Computed values

LDA predicts that Ca2HfIr4Nb3 (C222) has a calculated band gap Eg of 0.00 eV.
DSH gives C2N4Si (Pn-3m) (remark: doubtful: the step to a band edge, which was taken from another method's bands, may not hold here) a calculated band gap Eg of 7.40 eV.
r2SCAN predicts that ordered Hf0.5Zr1.5NiGeSi (Cm) (at 2.5 GPa) has a calculated band gap Eg of 0.00 eV.
PBEsol+SOC gives Ti4WCu3 (P4/mmm) (-4.5% biaxial strain in the (100) plane) a calculated band gap Eg of 0.00 eV.